At the LDA level, Eu2HgBi in Fm-3m (remark: doubtful) shows an electronic density of states near the Fermi level (within about 0.2 eV) of 0.667 states/eV per atom and a spin polarization P close to the Fermi level of 37.94 %.
At the r2SCAN+rVV10 level, Ni₃CoGe₂Si₂ in No. 6 (uniaxial strain ∥ [001]: +1%) shows an electronic density of states near the Fermi level (within about 0.2 eV) of 0.284 states/eV per atom.